DFT results

Q: What does HSE06 on r2SCAN geometries give for an O atom (bonded to 2 In and 1 Ga; 2.58 Å from the defect) at interstitial H (charge -1; as a hydroxyl; nearest metals Ga at 2.3 Å, Zn at 2.6 Å, In at 2.8 Å, In at 2.8 Å and Zn at 2.9 Å) in low-density amorphous InGaZnO<sub>4</sub> (5.53 g/cm³) (remark: such values missed their lab check; a learned potential made the glass; it may ionize in a larger cell; metals trap two of the electrons, and in HSE06 such forms are almost never as stable as charge +1; includes a lasting rearrangement of the glass)?
A: The quadrupole coupling C_Q of ¹⁷O is 6.01 MHz.